{"compound": "TaNiTe5 (tantalum nickel telluride)", "space_group": "Cmcm, no. 63", "method": "HSE06 with spin–orbit coupling", "undoped Seebeck coefficient with scattering by density of states (300 K) [μV/K]": 0, "undoped Seebeck coefficient with scattering by density of states (600 K) [μV/K]": 4, "undoped Seebeck coefficient with scattering by density of states (900 K) [μV/K]": 2}
{"compound": "ZrPtSn", "space_group": "F-43m", "method": "r²SCAN", "vibrational free energy (50 K) [meV/atom]": 27, "vibrational free energy (100 K) [meV/atom]": 24, "vibrational free energy (200 K) [meV/atom]": 3, "vibrational free energy (298 K) [meV/atom]": -28, "vibrational free energy (600 K) [meV/atom]": -167, "vibrational free energy (1000 K) [meV/atom]": -412}
{"compound": "Sc5Sb4Te", "space_group": "I4/m", "method": "r2SCAN+rVV10", "mean phonon frequency (Sc) [cm-1]": 182, "mean phonon frequency (Sb) [cm-1]": 123, "mean phonon frequency (Te) [cm-1]": 111}
{"compound": "Cu2SnS3 (copper tin sulfide)", "space_group": "Cmc21, no. 36", "method": "r²SCAN", "mean phonon frequency (Cu) [cm-1]": 113, "mean phonon frequency (Sn) [cm-1]": 133, "mean phonon frequency (S) [cm-1]": 256}
{"compound": "langasite-type Ba3Ga3NbSi2O14", "method": "r²SCAN", "remark": "signs depend on the cell's orientation", "Pockels coefficient (r11) [pm/V]": 1.11, "Pockels coefficient (r41) [pm/V]": 0.22}
{"compound": "K8Bi2Se (potassium bismuth selenide)", "space_group": "Immm, no. 71", "method": "r2SCAN+rVV10", "vibrational free energy (50 K) [meV/atom]": 14, "vibrational free energy (100 K) [meV/atom]": 4, "vibrational free energy (200 K) [meV/atom]": -31, "vibrational free energy (298 K) [meV/atom]": -77, "vibrational free energy (600 K) [meV/atom]": -264, "vibrational free energy (1000 K) [meV/atom]": -573}
{"compound": "BaSr2CaSb2O", "space_group": "I4mm, no. 107", "system": "n-type conduction", "method": "r2SCAN with spin–orbit coupling", "Seebeck coefficient at 600 K (doping 1e+18 per cm³) [μV/K]": -440, "Seebeck coefficient at 600 K (doping 1e+19 per cm³) [μV/K]": -248, "Seebeck coefficient at 600 K (doping 1e+20 per cm³) [μV/K]": -95}
{"compound": "SrSn4Te5 (strontium tin telluride)", "space_group": "Immm, no. 71", "system": "holes", "method": "r2SCAN with spin–orbit coupling", "remark": "The undoped crystal's own electrons and holes change the coefficient by 10 μV/K or more up to 10¹⁸ per cm³ at 600 K and up to 10¹⁹ at 900 K, and the second set's often at heavier doping and lower temperature too. Those values hang on the gap, and on giving electrons and holes the same relaxation time. r2SCAN usually makes a gap too narrow. HSE06 gives these bands a gap of 0.48 eV", "highest power factor over relaxation time (300 K) [×10¹⁰ W/(m K² s)]": 14, "highest power factor over relaxation time (600 K) [×10¹⁰ W/(m K² s)]": 39, "highest power factor over relaxation time (900 K) [×10¹⁰ W/(m K² s)]": 63}
{"compound": "GdTa3O9 (gadolinium tantalum oxide)", "space_group": "C2/m, no. 12", "method": "r2SCAN and PBEsol", "strongest infrared line [cm-1]": 230, "strongest infrared line's intensity [km/mol]": 2690, "total infrared intensity [km/mol]": 19637, "highest polar longitudinal frequency [cm-1]": 938}
{"compound": "CaTaNbO6 (calcium tantalum niobium oxide)", "space_group": "P-31c, no. 163", "system": "n-type conduction", "method": "r2SCAN with spin–orbit coupling", "remark": "The electrons are so heavy that they may hop rather than move in bands, which the calculation assumes", "Seebeck coefficient at 600 K (doping 1e+18 per cm³) [μV/K]": -842, "Seebeck coefficient at 600 K (doping 1e+19 per cm³) [μV/K]": -644, "Seebeck coefficient at 600 K (doping 1e+20 per cm³) [μV/K]": -446, "Seebeck coefficient at 600 K (doping 1e+21 per cm³) [μV/K]": -252}
{"compound": "BaNb2O6 (barium niobium oxide)", "space_group": "Pbam, no. 55", "system": "n-type conduction", "method": "HSE06 with spin–orbit coupling", "highest power factor over relaxation time (with a coefficient of at least 100 microvolt per K, 300 K) [×10¹⁰ W/(m K² s)]": 8.3}
{"compound": "beta-YAl3", "space_group": "R-3m, no. 166", "method": "r²SCAN", "highest mode slope [cm-1/GPa]": 2.5, "highest mode Gruneisen parameter": 0.59, "least Gruneisen parameter of modes from 50 cm-1": 0.59, "bulk modulus [GPa]": 75}
{"compound": "RuO2 (ruthenium oxide)", "space_group": "P21/c, no. 14", "method": "PBEsol+U", "electronic permittivity": 24.3, "ionic permittivity": 7.66, "refractive index": 4.93, "birefringence": 0.863, "reflectance below the gap": 0.439, "electronic polarisability [Å³ per formula unit]": 6.45}
{"compound": "NbIrSi (niobium iridium silicide)", "space_group": "Pnma, no. 62", "method": "r²SCAN", "rms displacement at 298 K (Si, a) [Å]": 0.060, "rms displacement at 298 K (Si, b) [Å]": 0.058, "rms displacement at 298 K (Si, c) [Å]": 0.060}
{"compound": "AgCN", "space_group": "R3m, no. 160", "method": "r²SCAN", "refractive indices for light polarised (across c)": 1.767, "refractive indices for light polarised (along c)": 2.138, "experiment": "refractive index = 1.685 (at 589 nm, in the basal plane, 298 K), refractive index = 1.94 (at 589 nm, along c, 298 K)"}
{"compound": "Co3V2O8 (cobalt vanadium oxide)", "space_group": "Cmc21, no. 36", "method": "r2SCAN+U and HSE06", "largest longitudinal e [C/m²]": 0.08, "largest longitudinal d [pC/N]": 0.5, "largest shear d [pC/N]": 1.2, "size of hydrostatic d [pC/N]": 0.3, "largest longitudinal g [mV m/N]": 5.0, "largest thickness coupling k2 [%]": 0.0}